r2SCAN+rVV10 gives CsLiS in P4/nmm a volume per atom of 25 Å3/atom.